Calculated properties

Calculations on the band of the Si-H stretch of SiH3 bonded to O (the lower in wavenumber of 2 such; one mode per cell) at the reacting site before the step O-SiH3* + H2O → O-SiH2(OH)* + H2 (earlier: SiH3(NiPr2) binds at O-H and loses NiPr2 as HNiPr2) on Q³ α-cristobalite SiO2(101) surface (4.9 SiOH nm⁻²) (1.6 nm² cell) with r2SCAN+rVV10 (remark: such values missed their lab check in r2SCAN+rVV10) yield a band position (harmonic approximation) of 2197 1/cm, a Morse-corrected vibrational frequency of 2119 1/cm and a harmonic frequency with H replaced by D of 1574 1/cm. Calculations on the etch step (*O)2(*SiH)SiF + HF(g) → (*O)2SiF2 + *SiH2 (HF breaking the Si-Si dimer bond; O inserted in two of its back bonds) on H-terminated Si(100)-(2×1), one H per dimer atom (1.18 nm² cell) with RPBE//r2SCAN+rVV10 (remark: not checked against measurements) yield an E_ads before reaction (negative = bound) of -0.04 eV and a reaction energy from the separated reactants to the product of -1.43 eV. Calculations on interstitial H (charge 0; as H on metal; nearest metals Zn at 1.8 Å, In at 2.4 Å, Zn at 2.5 Å, In at 2.9 Å and Ga at 3.2 Å) in low-density a-InGaZnO4 (ρ = 5.53 g/cm³) with HSE06 on r2SCAN geometries (remark: not checked against measurements; a learned potential made the glass; this form is never the stable one in HSE06) yield a standard deviation of the complete electron paramagnetic resonance line shape from hyperfine coupling to indium, gallium and hydrogen nuclei of 22.1 mT, a square root of the second central moment of the full EPR spectrum due to In, Ga and H hyperfine interactions without the nucleus contributing most of 12.0 mT and a spin PR (fraction of the ~170-atom supercell) of 0.026. With rev-vdW-DF2, we obtain for Ni(iPr-dad) adsorbed on Ni/Si-terminated NiSi(111) (iPr-dad: 1,4-diisopropyl-1,4-diazabutadiene) a shortest Ni-Si distance (adsorbate Ni, surface Si) of 2.22 Å, a shortest Ni_ads–Ni_surf distance of 2.55 Å, a shortest N-Si distance (adsorbate N, surface Si) of 1.82 Å, a maximum C-C bond length within the adsorbate of 1.53 Å, a longest carbon-nitrogen bond length in the adsorbate of 1.51 Å and an adsorbate Ni–C bond length of 2.12 Å. Calculations on a Ga atom (bonded to 4 O; 1.87 Å from the defect) at an O vacancy (charge +2; the missing O was bonded to 1 In and 2 Ga; nearest metals Ga at 1.9 Å, In at 2.5 Å, Ga at 2.7 Å, In at 3.4 Å and Ga at 3.5 Å) in amorphous InGaO_x (In/Ga = 1/1) with LAK on r2SCAN geometries (remark: such values missed their lab check; a learned potential made the glass; includes a lasting rearrangement of the glass) yield a ⁷¹Ga quadrupole coupling constant (C_Q) of 16.0 MHz. With rev-vdW-DF2//r2SCAN+rVV10, we obtain for the reaction HF(g) → HF(surface, split or whole) on rearranged F-bearing amorphous HfO2 surface at an adsorbed HF coverage of 5.0 nm⁻² (1.20 nm² cell) (remark: not checked against measurements; a rebuilt layer, which a real surface needn't reach; one patch of a glass that a learned potential made) a mean energy change of the reaction on going from zero to this coverage of -1.14 eV and an incremental reaction energy, averaged from 3.3 per nm² up to this coverage of -0.96 eV. With r2SCAN+rVV10, we obtain for the reaction Ti-O + H2 → Ti-H + H-O of one molecule with one Ti-O bond in non-crystalline TiO2 (lowest found in a search over such bonds) (remark: this method missed its lab check on reaction energies; a learned potential made the glass; the search is unsure in glasses with a metal; reducing the cations instead may be far more favourable; the attacked bond doesn't fully break) a reaction energy relative to the gas-phase molecule and the pristine glass (negative = exothermic) of 0.45 eV. With r2SCAN+rVV10//rev-vdW-DF2, we obtain for Me-amd ligand loss from RhO(Me-amd)* to give RhO* and Me-amd* on the (111) surface of rhodium (Me-amd: N,N'-dimethylacetamidinate) (remark: the same calculation in rev-vdW-DF2 missed its lab check; the slab's lower magnetic state isn't used) a reaction barrier measured from the adsorbed reactant of 0.68 eV.